DFT results

Crystal & Theory & net change in energy since the start [eV] \\
\hline
Si: the Si(001) surface with 2 As and 4 H added, structure 96de44 & PBEsol & -0.17 \\